monoclinic Se4VZr2 (space group C2/m); r2SCAN meta-GGA; Zr-4d N(EF) per eV per Zr atom 0.86; V-3d N(EF) per eV per V atom 0.43; Se-4p N(EF) per eV per Se atom 0.092
Zr7As4 (space group C2/m); r2SCAN meta-GGA; Zr-4d N(EF) per eV per Zr atom 0.84; As-4s N(EF) per eV per As atom 0.007; As-4p N(EF) per eV per As atom 0.075